Simulation summary

We ran strained cells' levels (r²SCAN, without spin-orbit coupling) on CuAlGeSe4 (I-4) and found that its hole deformation potential is 1.3 eV.
When CdSiP₂ (I4̄2d, no. 122) (temperature: 300, bands: hse06, carriers: holes, doping: 19) is calculated with strained cells' levels (r²SCAN, without spin-orbit coupling), the hole deformation potential is 1.0 eV.
We ran strained cells' levels (r²SCAN, without spin-orbit coupling) on Mg₂BN₂Br (C2/c, no. 15) and found that its hole deformation potential is 2.0 eV.
We ran strained cells' levels (r²SCAN, without spin-orbit coupling) on RbPSe₃ (P3₁21, no. 152) and found that its hole deformation potential is 1.1 eV.
We ran strained cells' levels (r²SCAN, without spin-orbit coupling) on Zn₂SiS₄ (I4̄, no. 82) (temperature: 600, bands: hse06, carriers: holes, doping: 19) and found that its hole deformation potential is 1.6 eV.
We ran strained cells' levels (r²SCAN, without spin-orbit coupling) on hexagonal GaTe (P6₃/mmc, no. 194) and found that its hole deformation potential is 3.2 eV.
When RuGa₂ (Fddd, no. 70) is calculated with strained cells' levels (r²SCAN, without spin-orbit coupling), the hole deformation potential is 3.5 eV.
We ran strained cells' levels (r²SCAN, without spin-orbit coupling) on stannite CuZn₂InSe₄ and found that its hole deformation potential is 1.7 eV.
When Zn₂Sn₂SbP₃ (C2, no. 5) is calculated with strained cells' levels (r²SCAN, without spin-orbit coupling), the hole deformation potential is 1.7 eV.
We ran strained cells' levels (r²SCAN, without spin-orbit coupling) on Zn₂TeS (I4̄2d, no. 122) (temperature: 600, bands: hse06, carriers: holes, doping: 19) and found that its hole deformation potential is 1.8 eV.
We ran strained cells' levels (r²SCAN, without spin-orbit coupling) on Cd2GeSiP4 (I-4) and found that its hole deformation potential is 1.0 eV.
We ran strained cells' levels (r²SCAN, without spin-orbit coupling) on Cu₂InGaTeS₃ (P1, no. 1) (temperature: 600, bands: hse06, carriers: holes, doping: 19) and found that its hole deformation potential is 1.8 eV.
When RbSn3As3 (Pnma) (temperature: 900, bands: hse06, carriers: holes, doping: 19) is calculated with strained cells' levels (r²SCAN, without spin-orbit coupling), the hole deformation potential is 2.0 eV.
We ran strained cells' levels (r²SCAN, without spin-orbit coupling) on Cu₃TaTe₂Se₂ (Cmm2, no. 35) and found that its hole deformation potential is 1.1 eV.
We ran strained cells' levels (r²SCAN, without spin-orbit coupling) on Tl₂P₂S₆ (Immm, no. 71) and found that its hole deformation potential is 1.2 eV.
We ran strained cells' levels (r²SCAN, without spin-orbit coupling) on Y2TeSe2 (Immm) and found that its hole deformation potential is 1.9 eV.
When KAs (P2₁2₁2₁, no. 19) is calculated with strained cells' levels (r²SCAN, without spin-orbit coupling), the hole deformation potential is 1.0 eV.
When Ca3Ti2O7 (Cmc21) is calculated with strained cells' levels (r²SCAN, without spin-orbit coupling), the hole deformation potential is 2.4 eV.
When Cu₂Ga₂TeSe₃ (C2, no. 5) (temperature: 900, bands: hse06, carriers: holes, doping: 19) is calculated with strained cells' levels (r²SCAN, without spin-orbit coupling), the hole deformation potential is 2.1 eV.
We ran strained cells' levels (r²SCAN, without spin-orbit coupling) on BiInSe3 (R3m) and found that its hole deformation potential is 2.8 eV.
When MgCd₇O₈ (P3m1, no. 156) is calculated with strained cells' levels (r²SCAN, without spin-orbit coupling), the hole deformation potential is 0.9 eV.
We ran strained cells' levels (r²SCAN, without spin-orbit coupling) on Ba₃Sn₂ (P4₃2₁2, no. 96) and found that its hole deformation potential is 2.1 eV.
When Sn₄TeS₃ (Pm, no. 6) is calculated with strained cells' levels (r²SCAN, without spin-orbit coupling), the hole deformation potential is 3.7 eV.
When orthorhombic ZnSnN₂ (Pna2₁, no. 33) is calculated with strained cells' levels (r²SCAN, without spin-orbit coupling), the hole deformation potential is 1.5 eV.
We ran strained cells' levels (r²SCAN, without spin-orbit coupling) on LiCaAs (Pnma) and found that its hole deformation potential is 2.5 eV.
When LaCdAsO (P4/nmm, no. 129) is calculated with strained cells' levels (r²SCAN, without spin-orbit coupling), the hole deformation potential is 3.7 eV.
We ran strained cells' levels (r²SCAN, without spin-orbit coupling) on CsNO3 (Pmmn) and found that its hole deformation potential is 0.9 eV.
When GaAl₂N₃ (Cm, no. 8) is calculated with strained cells' levels (r²SCAN, without spin-orbit coupling), the hole deformation potential is 3.4 eV.
We ran strained cells' levels (r²SCAN, without spin-orbit coupling) on tetragonal TlInTe2 (I4/mcm) and found that its hole deformation potential is 3.7 eV.
We ran strained cells' levels (r²SCAN, without spin-orbit coupling) on Cu2BeGeTe4 (I-4) and found that its hole deformation potential is 2.2 eV.
When kesterite Ag2ZnGeS4 (I-4) is calculated with strained cells' levels (r²SCAN, without spin-orbit coupling), the hole deformation potential is 2.6 eV.
We ran strained cells' levels (r²SCAN, without spin-orbit coupling) on Cd₄Se₃S (Pmn2₁, no. 31) and found that its hole deformation potential is 1.7 eV.